According to HSE06, a neutral missing Mo atom (v_Mo) (site 3 of 4) in monoclinic Mo4 N8 Ru1 Ti3 (Cm) (32-atom cell) has a density of states N(E) averaged over approximately E_F ± 0.4 eV of 0.224 states/eV per atom. At the BEEF-vdW level, As substituting for Sn in La5AuSn2 (Pbam) (1 in 8) shows a density of states N(E) averaged over approximately E_F ± 0.4 eV of 1.158 states/eV per atom. At the PBEsol level, SrY4Pt4 (C2/m) shows a density of states N(E) averaged over approximately E_F ± 0.4 eV of 0.681 states/eV per atom. At the LDA level, tetragonal Ag1 Ni5 Te8 (I-4m2) shows a density of states N(E) averaged over approximately E_F ± 0.4 eV of 0.629 states/eV per atom. According to vdW-DF-cx, a neutral missing Nb atom (v_Nb) in 2H-NbTe2 (24-atom cell) has a density of states N(E) averaged over approximately E_F ± 0.4 eV of 0.661 states/eV per atom. According to PBEsol, NaSi6 (Cmcm) has a density of states N(E) averaged over approximately E_F ± 0.4 eV of 0.233 states/eV per atom. At the r2SCAN+rVV10 level, tetragonal Co8 W1 (I4/mmm) shows a density of states N(E) averaged over approximately E_F ± 0.4 eV of 1.014 states/eV per atom, a spin polarisation near the Fermi level of -38.60 % and a largest on-site spin moment of 1.765 μ_B. At the r2SCAN level, La2Pt3Zn2 (P21/m) shows a density of states N(E) averaged over approximately E_F ± 0.4 eV of 0.493 states/eV per atom. According to r2SCAN, a neutral Cu interstitial (Cu_i) in rhombohedral Mg2 Mn1 S8 Sc3 (R-3m) (28-atom cell) has a density of states N(E) averaged over approximately E_F ± 0.4 eV of 0.094 states/eV per atom, a spin polarisation near the Fermi level of 99.68 %, a net spin magnetic moment per cell of 9 μ_B and a largest on-site spin moment of 4.151 μ_B. According to PBEsol, a neutral C self-interstitial (C_i) in hexagonal Au1 C2 Sn1 Zr4 (P-6m2) (32-atom cell) has a density of states N(E) averaged over approximately E_F ± 0.4 eV of 0.447 states/eV per atom. At the r2SCAN+SOC level, orthorhombic Ir4 Ru1 Sc6 (Immm) shows a density of states N(E) averaged over approximately E_F ± 0.4 eV of 0.433 states/eV per atom and an enthalpy of mixing ΔH_mix from the Immm end members Sc6Ir5 and Sc6Ru5 of -10.28 meV/atom. At the r2SCAN level, ScHfIr2 (Immm) shows a density of states N(E) averaged over approximately E_F ± 0.4 eV of 0.483 states/eV per atom, an arithmetic mean of the Voigt and Reuss shear moduli of 81.67 GPa, a VRH-averaged elastic modulus E of 215.8 GPa, a ν_H of 0.321, a polycrystalline longitudinal sound velocity of 4.566 km/s and a S-wave velocity of the polycrystalline material of 2.344 km/s. At the r2SCAN level, tetragonal Ga5 Y1 Zn1 (P4/mmm) shows a density of states N(E) averaged over approximately E_F ± 0.4 eV of 0.324 states/eV per atom. At the r2SCAN level, a neutral Ag interstitial in Au3Ag (Cmmm) (32-atom cell) shows a density of states N(E) averaged over approximately E_F ± 0.4 eV of 0.247 states/eV per atom. According to r2SCAN+SOC, monoclinic Ga1 Ge2 Si13 W8 (Cm) (middle pair) has a density of states N(E) averaged over approximately E_F ± 0.4 eV of 0.191 states/eV per atom. According to PBEsol, K2NiF4-type Sr2VO4 has a density of states N(E) averaged over approximately E_F ± 0.4 eV of 0.295 states/eV per atom, a spin polarisation near the Fermi level of 70.38 % and a largest on-site spin moment of 0.643 μ_B. At the HSE06 level, tetragonal C1 Hf6 N6 V1 (I4/mmm) shows a density of states N(E) averaged over approximately E_F ± 0.4 eV of 0.291 states/eV per atom. At the SOGGA level, tetragonal Cu1 Sn4 Ti1 (P4/mcc) shows a density of states N(E) averaged over approximately E_F ± 0.4 eV of 0.647 states/eV per atom. At the HSEsol level, monoclinic Ge1 La3 N1 (C2/m) shows a density of states N(E) averaged over approximately E_F ± 0.4 eV of 0.607 states/eV per atom. At the SCAN+rVV10 level, cubic Cr16 Ti3 V5 (P-43m) shows a density of states N(E) averaged over approximately E_F ± 0.4 eV of 0.866 states/eV per atom. At the r2SCAN level, a Ge dopant on a Ga site (Ge_Ga) (site 1 of 2) in cubic ordered FeGa0.5Al0.5 (Pm-3m) (1 in 8) (remark: doubtful: the run may have ended in a false, metastable or unconverged electronic or spin state) shows a density of states N(E) averaged over approximately E_F ± 0.4 eV of 1.026 states/eV per atom, a spin polarisation near the Fermi level of -70.97 %, a net spin magnetic moment per cell of 34.74 μ_B and a largest on-site spin moment of 2.385 μ_B. According to MS-PBEl, a Zn dopant on a Fe site (Zn_Fe) (next to 4 Fe and 4 Sn) in cubic Fe3 Sn1 (Fm-3m) (8.33% Zn) has a density of states N(E) averaged over approximately E_F ± 0.4 eV of 0.620 states/eV per atom, a spin polarisation near the Fermi level of -35.85 %, a net spin magnetic moment per cell of 25.09 μ_B and a largest on-site spin moment of 2.622 μ_B. According to PBEsol, a Pt dopant on a Fe site (Pt_Fe) (next to 1 Al and 13 Fe) in tetragonal Al1 Fe8 (I4/mmm) (1 in 24) has a density of states N(E) averaged over approximately E_F ± 0.4 eV of 0.938 states/eV per atom, a spin polarisation near the Fermi level of 13.48 %, a net spin magnetic moment per cell of 47.76 μ_B and a largest on-site spin moment of 2.249 μ_B. According to r2SCAN, tetragonal Ga4 Pt1 Sr2 Zn3 (P-4m2) has a density of states N(E) averaged over approximately E_F ± 0.4 eV of 0.412 states/eV per atom.